Calculated properties

Q: What does an optimally tuned hybrid (PBE-based) give for Na2MgSnTe4 (I-42m)?
A: The optimally tuned short-range exact-exchange fraction is 33.3 % and the spread of the Wannier function used for tuning is 2.97 Å².

Q: What does an optimally tuned hybrid (PBE-based) give for zircon-type ScAsO4 (I41/amd)?
A: The optimally tuned short-range exact-exchange fraction is 28.7 % and the spread of the Wannier function used for tuning is 0.94 Å².

Task: estimate the an optimally tuned hybrid (PBE-based) result for MgGaI₃ (R3̄, rhombohedral).
Answer: optimally tuned short-range exact-exchange fraction 43.6 % and spread of the Wannier function used for tuning 2.54 Å²

Q: What does an optimally tuned hybrid (PBE-based) give for SrZnSnSe₄ (Ama2, orthorhombic)?
A: The optimally tuned short-range exact-exchange fraction is 34.0 % and the spread of the Wannier function used for tuning is 2.43 Å².

Task: estimate the an optimally tuned hybrid (PBE-based) result for SbB5As4O20 (I-4).
Answer: optimally tuned short-range exact-exchange fraction 30.5 % and spread of the Wannier function used for tuning 1.69 Å²

Task: estimate the an optimally tuned hybrid (PBE-based) result for LuAcS₃ (Pnma, orthorhombic).
Answer: optimally tuned short-range exact-exchange fraction 32.5 % and spread of the Wannier function used for tuning 2.33 Å²

Task: estimate the an optimally tuned hybrid (PBE-based) result for SbSeI (Pnma, orthorhombic).
Answer: optimally tuned short-range exact-exchange fraction 32.8 % and spread of the Wannier function used for tuning 2.94 Å²

Q: What does an optimally tuned hybrid (PBE-based) give for K2Pb2O3 (R32)?
A: The optimally tuned short-range exact-exchange fraction is 23.5 % and the spread of the Wannier function used for tuning is 4.59 Å².

Task: estimate the an optimally tuned hybrid (PBE-based) result for Cs₂Rb₂MoO₅ (C2, monoclinic).
Answer: optimally tuned short-range exact-exchange fraction 20.4 % and spread of the Wannier function used for tuning 3.01 Å²

Task: estimate the an optimally tuned hybrid (PBE-based) result for BiSI (Pmmn).
Answer: optimally tuned short-range exact-exchange fraction 35.8 % and spread of the Wannier function used for tuning 2.46 Å²

Task: estimate the an optimally tuned hybrid (PBE-based) result for SbSI (Pnma, orthorhombic).
Answer: optimally tuned short-range exact-exchange fraction 32.5 % and spread of the Wannier function used for tuning 3.03 Å²

Q: What does an optimally tuned hybrid (PBE-based) give for MgZnTe₂ (P4̄m2, tetragonal)?
A: The optimally tuned short-range exact-exchange fraction is 39.2 % and the spread of the Wannier function used for tuning is 2.88 Å².